zirconium manganese oxide (Zr3MnO) in Pm-3m, no. 221 by r2SCAN meta-GGA → lowest Γ-point phonon frequency excluding acoustic modes (imaginary reported as negative) 144.2 cm⁻¹
yttrium copper hafnium sulfide (YCuHfS4) in Imma, no. 74 by DFT (PBEsol) → lowest Γ-point phonon frequency excluding acoustic modes (imaginary reported as negative) 49.88 cm⁻¹
Mg4N2Se in Cmcm, no. 63 by r2SCAN meta-GGA → lowest Γ-point phonon frequency excluding acoustic modes (imaginary reported as negative) 98.09 cm⁻¹, direction-averaged lattice contribution to the thermal conductivity at 300 K 3.959 W m⁻¹ K⁻¹, direction-averaged lattice contribution to the thermal conductivity at 300 K with every element isotopically pure 4.020 W m⁻¹ K⁻¹
nickel silver nitride (Ni3AgN) in Pm-3m, no. 221, -1.5% biaxial strain in the (001) plane by PET-OMat-S (machine-learned potential) → lowest Γ-point phonon frequency excluding acoustic modes (imaginary reported as negative) 128.1 cm⁻¹